Simulation summary

LDA run on Zn2Cr4CS (P-3m1, trigonal) (remark: not the ground state) finished: net spin moment = 0.23 μB per atom
PBEsol+U run on Cd2CuC10N4O8H14Cl4 (P-1) finished: net spin moment = 0.02 μB per atom
r2SCAN run on AlTiS3 (Pnma, orthorhombic) finished: net spin moment = 0.20 μB per atom
PBEsol+U run on NiTaF6 (P4/mmm), P4/mmm order with 33% unlike pairs finished: net spin moment = 0.25 μB per atom